DFT results

When CuAlCl₄ (cuprous aluminum chloride) (P4̄2c, No. 112) (uniaxially strained by +1% along [001], zero transverse strain) is calculated with PBEsol, the total (electronic + ionic) dielectric constant is 4.7.
When indium gallium arsenide (In₂Ga₃As₅) (R3m, No. 160) (biaxially strained by +2% in the (0001) plane, cell otherwise fixed) is calculated with PBE, the average distance from each atom to its closest neighbor is 2.559 Å, the distance from indium to the closest atom in its first coordination shell is 2.650 Å and the maximum first-shell bond length around indium is 2.693 Å.
When a two-dimensional (2D) nanosheet of As₂Te₃ (arsenic(III) telluride) (uniaxially strained by +1.5% along a shortest lattice vector, transverse dimensions unchanged) is calculated with PBEsol+D3(BJ), the E_vac − E_CBM is 4.29 eV.
When BaBrNNa₂ (P4/mmm, No. 123) (lattice fixed to that of Na₂BaNI) is calculated with PW91+SOC, the density of states within about 0.2 eV of the Fermi energy is 0.347 states/eV per atom.
We ran PBEsol on La2Sn2O7 (Fd-3m) (-1.5% biaxial strain in the (001) plane) and found that its electron band mass is 0.36 m_0.
We ran MACE-MPA-0 (machine-learned potential) on GeO₈SnZr₂ (I4̄2m, No. 121) and found that its modulus of rigidity (Hill average) is 66.65 GPa, its E_VRH is 180.4 GPa, its C11 is 366.3 GPa, its C12 is 153.0 GPa, its C13 is 126.8 GPa and its C33 is 311.5 GPa.
When the Co-Ir compound Co₂Ir (I4/mmm, No. 139) (at p = 2.5 GPa) is calculated with PBEsol, the density of states within about 0.4 eV of the Fermi energy is 1.336 states/eV per atom and the largest single-site spin moment (m_max) is 1.456 Bohr magnetons.
We ran AM05 on HfZr2SiO8 (C2/m) (-3% uniaxial strain along [100]) and found that its calculated energy gap is 2.56 eV.
We ran PBEsol on lead tin titanium oxide (Pb₂SnTiO₆) (Pmm2, No. 25) ([100]–[001] shear strain: +6.75%) (remark: doubtful) and found that its mh* (harmonic average over directions) is 0.595 m_0.
When Li2SbOF5 (P31) (+0.8% biaxial strain in the (0001) plane) is calculated with HSE06@PBE, the calculated direct band gap is 4.494 eV.
We ran Stillinger-Weber (force field) on CdS₃Se₃Zn₅ (Cm, No. 8) (+3% biaxial strain parallel to (100)) and found that its strain energy per atom is 18.30 meV atom⁻¹ and its direction-averaged in-plane stress σip (positive for tension) is 4.270 GPa.
We ran PBEsol on Co2Ni2SiGe3 (Pm) and found that its density of states within about 0.2 eV of the Fermi energy is 0.419 states/eV per atom.